First-principles data

At the r²SCAN level, a nitrogen–boron divacancy (VN–VB) in c-BN (in its lowest form at each charge) (remark: not checked against measurements) shows a relaxation volume (charge -1, Fermi level at the valence band top) of -1.1 Å³, a relaxation volume (charge -1, Fermi level at the conduction band bottom) of -1.6 Å³, a slope of the formation energy with tensile biaxial strain in the (001) plane (charge -1, Fermi level at the valence band top, minimum over orientations) of 0 meV/%, a slope of the formation energy with tensile biaxial strain in the (001) plane (charge -1, Fermi level at the valence band top, maximum over orientations) of 61 meV/%, a slope of the formation energy with tensile strain under uniaxial stress along [110] (charge -1, Fermi level at the valence band top, minimum over orientations) of -6 meV/% and a slope of the formation energy with tensile strain under uniaxial stress along [110] (charge -1, Fermi level at the valence band top, maximum over orientations) of 65 meV/%.